First-principles data

* the gas-phase dissociative electron attachment e⁻ + SeO2Br2 → SeO2Br⁻ + Br: PBE0-D3(BJ)//ωB97X-D3(BJ) (remark: not checked against measurements) thermochemical reaction threshold ΔE(0 K) -2.84 eV